First-principles data

Crystal & Space group & Case & Theory & net atomic charge of Ar from Bader analysis, defect charge state +2 [e] & net atomic charge of Ar from Bader analysis, defect charge state 0 [e] \\
\hline
InAlP2 & P-4m2 & interstitial Ar & DFT (r2SCAN) & -0.10 & -0.19 \\